DFT results

Compound	Symmetry	System	Method	Remark	Result
GeBi₂S₄	-	nanosheet, lattice parameters set to GeBi₂Se₄ values	DFT-LDA	-	density of states within about 0.2 eV of the Fermi level 0.238 states/eV per atom
trigonal Sn₃SiGe₄	#156	[0001] axis strained uniaxially by +3%	DFT (PBE)	-	density of states within about 0.2 eV of the Fermi level 0.206 states/eV per atom; energy relative to the unstrained cell 6.786 meV/atom; uniaxial stress, positive in tension 2.720 GPa
orthorhombic FeCo₂Ga	#65	-	r2SCAN meta-GGA	doubtful	density of states within about 0.2 eV of the Fermi level 0.364 states/eV per atom; spin polarisation near the Fermi level 0.61 %
Ba2FeNbO6	P4/mmm	+1.6% biaxial strain in the (110) plane, other dimensions held	AM05	-	density of states within about 0.2 eV of the Fermi level 0.250 states/eV per atom; spin polarisation near the Fermi level -47.40 %; largest spin moment on one atom 3.485 μB
B2 NiAl	Pm-3m	-	PW91	-	density of states within about 0.2 eV of the Fermi level 0.423 states/eV per atom; mean Fermi velocity 6.952 10⁵ m/s
cubic LiCo₂Sn	#225	-	DFT-LDA	doubtful: the average over energy may be far from the value at the Fermi level itself, and can even change the other way	density of states within about 0.2 eV of the Fermi level 0.788 states/eV per atom
cubic Ta₃Al	#223	-	rVV10	-	density of states within about 0.2 eV of the Fermi level 1.362 states/eV per atom
TiNbO4	Cmmm	+2.25% shear strain between [001] and [010]	DFT (PBEsol)	-	density of states within about 0.2 eV of the Fermi level 0.569 states/eV per atom; energy relative to the unstrained cell 1.717 meV/atom; shear stress 2.223 GPa
hexagonal WVS₄	#187	[0001], [11-20] shear strain component = +4.5%	PBE+D3(BJ)	-	density of states within about 0.2 eV of the Fermi level 0.300 states/eV per atom; spin polarisation near the Fermi level -38.61 %; largest spin moment on one atom 0.675 μB; energy relative to the unstrained cell 1.825 meV/atom; shear stress 0.699 GPa
monoclinic tungsten diarsenide	#12	-	DFT (PBE)	-	density of states within about 0.2 eV of the Fermi level 0.395 states/eV per atom
cubic scandium monoarsenide	#225	lattice parameters set to YAs values	r2SCAN meta-GGA	-	density of states within about 0.2 eV of the Fermi level 0.091 states/eV per atom; shear modulus (Hill average) 37.27 GPa; Young's modulus (Hill average) 85.55 GPa; elastic constant C11 78.93 GPa; elastic constant C12 21.26 GPa; elastic constant C44 44.25 GPa
InGa	Aem2	+1.2% uniaxial strain along [001]	DFT (PBE)	-	density of states within about 0.2 eV of the Fermi level 0.250 states/eV per atom; energy relative to the unstrained cell 0.418 meV/atom; uniaxial stress, positive in tension 0.553 GPa
rhombohedral CrMoC₂	#166	(0001) plane strained biaxially by -1%	rSCAN	-	density of states within about 0.2 eV of the Fermi level 0.443 states/eV per atom; mean Fermi velocity 3.699 10⁵ m/s; spin polarisation near the Fermi level 27.94 %; largest spin moment on one atom 2.320 μB; energy relative to the unstrained cell 3.173 meV/atom; mean in-plane stress, positive in tension -5.216 GPa
rhombohedral PbPtAs₂	#160	at 4 GPa	DFT (PBE)	-	density of states within about 0.2 eV of the Fermi level 0.459 states/eV per atom; mean Fermi velocity 5.952 10⁵ m/s
tetragonal KLaRu₂O₆	#123	-	AM05	-	density of states within about 0.2 eV of the Fermi level 0.702 states/eV per atom
CuZr	Cmcm	-	DFT (PBE)	-	density of states within about 0.2 eV of the Fermi level 0.922 states/eV per atom
monoclinic SnSi₅C₂	#8	biaxially strained by +3% in the (001) plane, cell otherwise fixed	GFN1-xTB (tight binding)	-	density of states within about 0.2 eV of the Fermi level 0.157 states/eV per atom; energy relative to the unstrained cell 21.43 meV/atom; mean in-plane stress, positive in tension 6.480 GPa
AuCu3In4	P3m1	-	DFT-LDA	-	density of states within about 0.2 eV of the Fermi level 0.356 states/eV per atom
hexagonal carborundum	#194	[11-20] axis strained uniaxially by +1%	DFT-LDA	-	density of states within about 0.2 eV of the Fermi level 0.114 states/eV per atom; energy relative to the unstrained cell 1.441 meV/atom; uniaxial stress, positive in tension 5.517 GPa
monoclinic HfZr₃Si₃Ge	#6	-	DFT (PBE)	-	density of states within about 0.2 eV of the Fermi level 0.259 states/eV per atom
bcc titanium	-	at 10 GPa	DFT-LDA	-	density of states within about 0.2 eV of the Fermi level 1.797 states/eV per atom; mean Fermi velocity 3.603 10⁵ m/s
tetragonal Ir₂Pd	#139	-	PBE+SOC	-	density of states within about 0.2 eV of the Fermi level 1.220 states/eV per atom; mean Fermi velocity 3.833 10⁵ m/s
monoclinic Fe₂PtNi₂	#8	(001) plane strained biaxially by +1.5%	DFT (PBEsol)	-	density of states within about 0.2 eV of the Fermi level 0.923 states/eV per atom; spin polarisation near the Fermi level -57.83 %; largest spin moment on one atom 2.679 μB; energy relative to the unstrained cell 4.608 meV/atom; mean in-plane stress, positive in tension 3.886 GPa
orthorhombic Ti₃WIrCu₅	#38	at 8 GPa	LAK	-	density of states within about 0.2 eV of the Fermi level 0.581 states/eV per atom
rhombohedral Hf₃Nb₂N₅	#166	at 12 GPa	WC	-	density of states within about 0.2 eV of the Fermi level 0.333 states/eV per atom
α-zirconium monosilicide	#62	lattice parameters set to ZrGe values	revTPSS	-	density of states within about 0.2 eV of the Fermi level 0.254 states/eV per atom
tetragonal Li₂Fe₂PAs	#99	(110) plane strained biaxially by +2%	DFT (PBE)	-	density of states within about 0.2 eV of the Fermi level 0.565 states/eV per atom
orthorhombic WTiO₄	#65	biaxially strained by +2% in the (010) plane, cell otherwise fixed	DFT (PBE)	-	density of states within about 0.2 eV of the Fermi level 0.692 states/eV per atom; energy relative to the unstrained cell 16.00 meV/atom; mean in-plane stress, positive in tension 11.34 GPa
NbTiV2Si4	Pmmm	+2% biaxial strain in the (010) plane	r2SCAN meta-GGA	-	density of states within about 0.2 eV of the Fermi level 0.679 states/eV per atom
Ag4PdAuSn2	Pm	-	DFT (PBEsol)	-	density of states within about 0.2 eV of the Fermi level 0.312 states/eV per atom
Mn3Al	Pm-3n	-	AM05	-	density of states within about 0.2 eV of the Fermi level 1.431 states/eV per atom; spin polarisation near the Fermi level 21.61 %; largest spin moment on one atom 0.218 μB
orthorhombic MoFe₂B₄	#71	[001] axis strained uniaxially by -1.5%	LAK	doubtful: the cells may be in different spin or electronic states, so their differences needn't come from the stated change	density of states within about 0.2 eV of the Fermi level 0.413 states/eV per atom; spin polarisation near the Fermi level -16.69 %; largest spin moment on one atom 1.603 μB